Crystal; Space group; System; Method; Result
delafossite PdCoO₂; R3̄m, rhombohedral; B_Co defect, 1-in-7 replacement; r²SCAN; density of states N(E) averaged over approximately E_F ± 0.4 eV 0.200 states/eV per atom
Cs₂BaI₄; C2/m, monoclinic; -; HSE; V/N 54.8 Å3/atom